Simulation summary

Task: estimate the PET-OMat-S+D3(BJ) (machine-learned potential) result for LuAl2N3 in Imm2.
Answer: Voigt–Reuss–Hill shear modulus 78.66 GPa, Young's modulus (Voigt–Reuss–Hill average) 204.0 GPa, Hill-averaged Poisson ratio 0.297, aggregate compressional wave velocity VP 6.645 km/s, polycrystalline transverse sound velocity 3.571 km/s and Debye temperature (elastic) 516.3 K